Computed values

asymmetric Σ3 [1-10] tilt boundary of a (77-2)/(1 1 10) bicrystal of bcc W / r²SCAN / d_min(W-W): 2.51 Å